Computed values

compound	space group	system	method	computed E_gap [eV]
Mo5Ta3	Im-3m	-	hybrid DFT (HSE06)	0.00
Cs2Pt2NiSe4	Fmmm	(110) surface, 8.5 Å film	hybrid DFT (HSE06)	0.00
Rb5H3Cl2	C2/m	-	hybrid DFT (HSE06)	4.10
Ca2PdAl3	P63/mmc	-	DFT (r2SCAN)	0.00